{"formula": "HfO2(001) (monoclinic, aminated, 3.8 bridging NH2 + 3.8 bridging OH per nm²)", "case": "surface O atom (bonded to 2 Hf, and to Hf of the adsorbate; accepting an H bond from O; 0.3 Å below the adsorbate-free surface's top heavy atom) beside intact adsorbed Hf(NMe2)4, surface coverage 0.95 nm⁻²", "xc": "r2SCAN+rVV10", "remark": "the surface is metastable, as it has a lower form; at best metastable, as a reacted form is lower", "shortest bond length O-Hf [Å]": 2.10, "longest bond length O-Hf [Å]": 2.11, "bond length O-Hf (to the adsorbate) [Å]": 2.11, "hydrogen-bond length from H to its acceptor (accepted from O) [Å]": 1.61}